Calculated properties

Within r2SCAN+rVV10//rev-vdW-DF2, the bond-breaking step CHCHCC* → C2H2* + C2* on C54-TiSi2(131) (a < b < c) terminated in Si/Ti (remark: not checked against measurements) is found to have a ΔE_rxn (species adsorbed separately) of -0.08 eV. Within HSE06 on r2SCAN geometries, the metal with the most spin at an O vacancy holding one H (charge 0; with one electron trapped on metals) in In-Ga-Zn oxide (amorphous, 10:1:1 metal atomic ratio) (remark: not checked against measurements; a learned potential made the glass; this method's Ga and In couplings were 30 to 70% too small in two measured radicals; the isotropic part lacks core polarization; such forms are almost never the stable ones; most sites may ionize in a larger cell; some sites have a separate and much higher structure than the next lower charge's) is found to have a ¹¹⁵In isotropic hfc, average over 6 sites occupied by In of 4797 MHz, an isotropic part of the ¹¹⁵In hyperfine tensor (lowest across 6 sites where the atom concerned is In) of 1806 MHz, a ¹¹⁵In isotropic hyperfine parameter a_iso (upper end of the range over 6 sites where that metal is In) of 6979 MHz and a 1σ of the isotropic ¹¹⁵In HFC over 6 sites where that metal is In of 2010 MHz. Within rev-vdW-DF2 on r2SCAN+rVV10 geometries, one Br atom on free-standing graphene with a divacancy whose 4 rim atoms are replaced by N (remark: r2SCAN+rVV10 missed the one such barrier measured; the atom probably desorbs more easily than it passes; partly strain, at r2SCAN+rVV10's lattice constant) is found to have a barrier height for translocation through the sheet starting from where it lands of 3.05 eV. Within r2SCAN+rVV10, orthorhombic Pca2₁ Hf0.5Zr0.5O2 ((101) thin film under -1% biaxial strain, one quasirandom Hf16Zr16O64 supercell) is found to have a d_polar, anion average, referenced to fluorite sites of 0.295 Å. A freestanding (10-10) thin film (t = 1.17 nm) of ruthenium (space group P6_3/mmc, hexagonal) ([1-210] transport at 300 K projected on atom-centered spheres, ordered fluorine adlayer of 8.7 atoms per nm² on top of a slab of 10 atomic layers, each face cut at a plane of ruthenium 0.78 Å above the next plane) was studied in DFT-r2SCAN (remark: magnetic here, unlike the bulk, perhaps spuriously; functionals differ widely on its moments), where its G_layer/G_total (ballistic, layer 6 from the top) equals 8.3 %, its G_layer/G_total (ballistic, layer 7 from the top) equals 7.9 %, its G_layer/G_total (ballistic, layer 8 from the top) equals 9.3 %, its G_layer/G_total (ballistic, layer 9 from the top) equals 11.5 % and its G_layer/G_total (ballistic, layer 10 from the top) equals 11.1 %. Within PBEsol ΔSCF on HSE06 geometries, a Si atom (bonded to 3 O at 1.61 to 1.63 Å and 1 Si at 2.33 Å; 1.2 Å from the defect's centre; 2.3 Å into the amorphous SiO2 from the interface) at an O vacancy (charge 0; 2.5 Å into the amorphous SiO2 from the interface) in a stack of SiO2/Si(111) (remark: atoms' shifts narrowly missed their lab check; one small model of the interface; the frozen core made Si's shifts 12% too large in test molecules) is found to have a Si 2p core-level shift relative to the same atom in the defect-free structure of -0.64 eV, an initial-state component of the Si 2p CLS vs. the same atom in the defect-free cell of -0.24 eV and a screening part of the defect-induced Si 2p core-level shift (same atom, with vs. without the defect) of -0.40 eV. Co on Si's site in zinc-blende SiGe (space group F-43m) (an ordered alloy, charge -1, spin 1, about Cs symmetry, nucleus: Ge with 1 Co at 2.36 Å and 3 Si at 2.39 to 2.40 Å, 2.36 Å from the atom with the most spin) was studied in r2SCAN on HSE06 geometries, where its Voronoi atomic spin population ρ equals 0.069 electrons. The Ni–vacancy pair (Vac_Ti–Ni_Ti) in alpha-titanium (in the most stable geometry along its diffusion pathway) was studied in DFT-r2SCAN, where its solute local moment equals -0.1 μ_B and its difference in total spin moment between the defective and perfect supercells, M(defect) − M(perfect) equals 0.4 μ_B. Within ωB97X-D3(BJ) (ωB97X-V for some structures), the vapor-phase conversion of Ru(C6H6) into RuH(C6H6)(PH2) via PH3 oxidative addition is found to have a S(TS) − S(separated reactants) at 298 K and 1 bar on the singlet spin surface of -155.5 J/(mol K) and a ΔZPVE from the separated reactants to the singlet TS of 8.2 kJ/mol. gaseous SiF3(Me-amd) (name: (N,N'-dimethylacetamidinato)trifluorosilane) was studied in binary-encounter-Bethe (BEB) theory on G0W0 levels//ωB97X-D3(BJ) (remark: not checked against measurements), where its σ_ion (total, electron impact, 10 eV) equals 0.104 Å², its σ_ion (total, electron impact, 12 eV) equals 0.387 Å², its σ_ion (total, electron impact, 15 eV) equals 1.27 Å², its σ_ion (total, electron impact, 20 eV) equals 4.92 Å², its σ_ion (total, electron impact, 30 eV) equals 11.4 Å² and its σ_ion (total, electron impact, 50 eV) equals 17.6 Å². a Si-site vacancy close to the SiO2/4H-SiC interface, model 4 with SiO2 on both polar faces (6.4 Å deep in 4H-SiC from interface 2, SiO2 on the (000-1) C face, 4-fold C-coordinated site) was studied in DFT-HSE06 (remark: one site in one model; this method missed its lab check), where its C-13 Fermi contact hyperfine constant A_iso of the most spin-polarized atom, charge state -2 equals 66.1 MHz. Within r2SCAN+rVV10 on rev-vdW-DF2 geometries, an ordered monolayer of the amine C4H11N (R-NH2 → RNH2*, R = butyl) on Pt(111) (clean surface) (packing density 4.28 molecules/nm², 2 per supercell) (remark: this kind of calculation missed its lab check; such changes were mostly too negative) is found to have a ΔWF upon coating of -3.48 eV. Within PBE0-D3(BJ)/SMD//B3LYP-D4, water attack on the Ge-H bond of the GeH2(GeH3)-H cluster (model for Ge), aided by NH3, in aqueous solution (1 M etchant, +3 explicit H2O, direct reaction, no adduct formed) (remark: this method missed its lab check) is found to have a Gibbs energy change ΔG for forming the prereaction complex from the separated reactants at 25 °C of 26.1 kJ/mol, a transition-state Gibbs energy with respect to the separated reactants at 25 °C (Ge-O bond forming, Ge-H bond breaking, hydrogen transfer) of 138.4 kJ/mol and a G_rel of the product complex (25 °C, reference: infinitely separated reactants) of 33.9 kJ/mol. Within BEEF-vdW on rev-vdW-DF2 geometries, an ordered monolayer of the carboxylic acid C7H6O2 (R-COOH → RCOO* + H*, R = phenyl, H* on a surface anion) on uncoated rutile-phase TiO2(110) (packing density 2.61 molecules/nm², 1 per supercell) (remark: not checked against measurements; sensitive to the slab's thickness) is found to have a grafting energy per molecule from the vapour onto the ungrafted surface (favourable when negative) of -1.45 eV. Cleavage along a (111) plane doped with Al at Cu sites in copper (space group Fm-3m, cubic) (aluminum sheet concentration 2.01/nm², equivalent to 1 in every 9 primitive planar cells, neutral supercell, split at an interlayer distance of 2.06 Å) was studied in DFT-r2SCAN, where its unrelaxed E_sep (opening δ = 0.25 Å) equals 0.283 J/m², its unrelaxed E_sep (opening δ = 0.45 Å) equals 0.701 J/m², its unrelaxed E_sep (opening δ = 0.65 Å) equals 1.137 J/m², its unrelaxed E_sep (opening δ = 0.9 Å) equals 1.619 J/m², its unrelaxed E_sep (opening δ = 1.4 Å) equals 2.305 J/m² and its unrelaxed E_sep (opening δ = 2.2 Å) equals 2.836 J/m². ZrCl4 adsorbate on chlorinated α-Al2O3(0001) with σ(terminal Cl) = 5.1 nm⁻² and σ(bridging OH) = 5.1 nm⁻² (not dissociated, surface concentration 0.73E14 cm-2) was studied in r2SCAN+rVV10 (remark: not checked against measurements), where its adsorbate binding energy E_b (more negative = stronger binding) equals -0.40 eV. a F adatom on bare InAs(110) was studied in r2SCAN+rVV10, where its shortest interatomic distance to In at the top of the lowest hopping barrier equals 2.25 Å, its adatom height at the transition state of the easiest hop, relative to the clean surface's outermost atom equals 0.19 Å, its Bader partial charge at the lowest-barrier hop's transition state equals -0.80 e and its abs(μ_spin) on the adatom (Hirshfeld, easiest-hop saddle) equals 0.00 μ_B. a bilayer of WSiGeN4 (N-Ge-N-W-N-Si-N from the bottom) on MoSi2N4 in AbBcBbA CaAbAaC stacking (sites lettered from the bottom, anions in capitals, strained to a common lattice) was studied in DFT (LDA) (remark: not checked against measurements), where its ΔE relative to AbBcBbA BcCaCcB stacking equals 5.44 meV per unit cell, its van der Waals gap (distance between facing atomic planes) equals 2.951 Å, its dipole potential step (upper vacuum relative to lower vacuum) equals 449.0 mV, its interlayer C-mode frequency (rigid-layer approximation) equals 14.6 1/cm and its interlayer breathing mode frequency in the rigid-layer approximation equals 25.4 1/cm. Within r2SCAN+rVV10, the etch step (*Ge)2(*GeH)GeBr + HBr(g) → (*Ge)(*GeH)GeBr2 + *GeH (HBr breaking the Ge-Ge back bond) on Ge(100)-(2×1), with one H on each dimer atom (1.28 nm² cell) (remark: its k-points omit Γ, so the gap may be too wide) is found to have a highest occupied level of the slab relative to the vacuum level before reaction of -5.21 eV, an E_LUMO − E_vac of the slab before reaction of -3.82 eV, a position of the slab's highest occupied electronic level after the step and loss of any gaseous product (vacuum level set to zero) of -5.47 eV and a bottom of the slab's unoccupied states relative to vacuum at the end of the step, with any evolved gas removed of -4.10 eV. An ordered monolayer of the sulfonic acid C10H5F17O3S (R-SO3H → RSO3* + H*, R = 1H,1H,2H,2H-perfluorodecyl, H* on a surface anion) on bare ZnO(10-10) in the wurtzite structure (packing density 2.39 molecules/nm², 2 per supercell) was studied in rev-vdW-DF2, where its total number of gauche linkages in the tails equals 0 per cell, its mean number of adsorbate–substrate bonds equals 2 per molecule and its average length of the bonds between the molecule's oxygen and surface zinc equals 2.03 Å. Within r2SCAN-D4//ωB97X-D3(BJ), the gas-phase dissociative ionization e⁻ + LaCl2(OSiMe3) → LaCl2⁺ + OSiMe3 + 2 e⁻ (remark: not checked against measurements) is found to have a thermochemical threshold at 0 K of 11.44 eV. Within PBEsol on HSE06 geometries, Ir on Al's site in wurtzite AlN (space group P63mc) (charge 0, spin 1, about C3v symmetry, nucleus: Ir with 4 N at 2.06 to 2.07 Å, part of the defect and with the most spin) is found to have a Voronoi atomic spin population ρ of 1.084 electrons. An O atom (bonded to 1 Ge at 1.75 Å and 1 Hf at 2.10 Å with an angle of 155°; 3.2 Å from the defect's centre; 0.6 Å into the amorphous HfO2 from the interface) at a Ge dangling bond (backed by three Ge) with added F (charge 0; 0.1 Å into the amorphous HfO2 from the interface) in a stack of HfO2/Ge(001) was studied in r2SCAN ΔSCF on HSE06 geometries (remark: atoms' shifts narrowly missed their lab check; one small model of the interface; includes a wider rearrangement of the stack; atoms move off their sites), where its O 1s core-level shift relative to the same atom in the defect-free structure equals 0.48 eV. Within DFT-PBEsol, interfacial Re at coincident Ru(0001)/low-quartz SiO2(0001) (O-terminated) (one solute atom per 0.82 nm², with SiO2 strained -0.9% and -0.9% to fit a 13:4 surface-cell match at 13.9° rotation) (remark: not checked against measurements; an idealized interface, with no sites tried inside the SiO2) is found to have an E_seg at the most favorable segregation site, relative to a substitutional site in bulk Ru (negative if bound) of -0.31 eV.